DFT results

RPBE run on interstitial oxygen impurity at the (113) twin interface in C54 TiSi2, 1.4 solute atoms per nm², with a the shortest axis and c the longest (remark: not checked against measurements) finished: most-stable-site segregation energy, bulk TiSi2 same-site reference, negative when bound = -1.96 eV